{"compound": "LaEu3V4O16", "space_group": "C222, orthorhombic", "method": "r2SCAN", "valence band effective density of states Nv at 300 K [cm^-3]": 7.6e+20, "VB1–VB2 splitting in the spin channel of the VBM [eV]": 0.00, "depth of the opposite-spin valence-band top below the VBM [eV]": 0.25}
{"compound": "Cu10ZnFe4Sn5S20", "space_group": "I-42m, tetragonal", "method": "r2SCAN shifted to the HSE06 gap", "calculated energy difference ΔE (absorption onset minus band gap) [eV]": 0.05, "lowest photon energy with direct absorption coefficient α_dir ≥ 10 μm⁻¹ [eV]": 1.92, "direct-transition absorption coefficient α(589 nm) [per μm]": 16, "photovoltaic efficiency limit of a 0.5 μm film from direct optical transitions [%]": 30.8}
{"compound": "La3IrIn5", "space_group": "P-62m, hexagonal", "method": "r2SCAN", "absorption cross section per unit volume of a small sphere in water from 400 to 700 nm [μm²/μm³]": 14, "absorption cross section per unit volume of a small sphere in water from 700 to 1350 nm [μm²/μm³]": 4.4}
{"compound": "Hf3Ti2Rh3", "space_group": "Immm, orthorhombic", "method": "r2SCAN", "E_form [eV per atom]": -0.70}